Simulation summary

We ran rMS-RPBEl on tetragonal VAgZn2 intermetallic (#123) and found that its N(E) within ~0.2 eV of EF is 0.531 states/eV per atom and its average electron speed at the Fermi level is 4.313 10⁵ m/s.

When thortveitite-type cadmium pyrovanadate is calculated with GW (G0W0@r2SCAN), the calculated E_gap is 4.36 eV.

When orthorhombic LuSBr (#59) is calculated with MACE-MPA-0 (machine-learned potential) (remark: doubtful: it includes the strain energy of another functional's geometry), the formation enthalpy is -2.08 eV per atom.

We ran HSE06+BSE on cubic Cs2RbAsF6 (#225) (uniaxial [110] strain of +0.8%) and found that its binding energy E_bind of the lowest momentum-direct exciton is 1.439 eV, its lowest bright exciton energy is 4.372 eV and its BSE refractive index at 589 nm is 1.666.

We ran HSE06 on CaLaAlSi (Amm2) and found that its calculated E_gap is 0.00 eV.

When Cu6S2Se (I4/mmm) is calculated with PBEsol, the calculated E_gap is 0.00 eV.

When rhombohedral Cd3Zn2SSe4 (#160) is calculated with SevenNet-l3i5 (machine-learned potential), the modulus of rigidity (Hill average) is 16.74 GPa, the Hill-averaged Young's modulus is 45.18 GPa, the elastic stiffness constant C11 is 74.89 GPa, the elastic stiffness constant C12 is 37.32 GPa, the elastic stiffness constant C13 is 34.61 GPa and the elastic stiffness constant C33 is 88.05 GPa.

We ran r2SCAN on orthorhombic SrTiSi2O7 (#63) (uniaxial [001] strain of +1.5%) (remark: without LO-TO splitting) and found that its highest optical phonon frequency at Γ is 1249 1/cm.

We ran r2SCAN on tetragonal Zr2Al intermetallic (#140) and found that its lowest ω_opt(Γ) (< 0 if imaginary) is 102.8 1/cm.

We ran GFN1-xTB (tight binding) on InGaAlBAs4 (I-4) and found that its lowest ω_opt(Γ) (< 0 if imaginary) is -27.15 1/cm.

We ran PBEsol on monoclinic cesium rubidium bismuth sulfide (CsRbBi2S4) (#5) and found that its modulus of rigidity (Hill average) is 7.60 GPa, its Hill-averaged Young's modulus is 19.44 GPa, its Poisson's ratio νH in the Hill approximation is 0.279, its polycrystalline P-wave velocity is 2.325 km/s and its isotropic aggregate VS is 1.287 km/s.

When tetragonal copper gallium aluminum oxide (Cu2GaAlO4) (#82) is calculated with PBEsol+U, the atomic volume is 11.2 A^3/atom.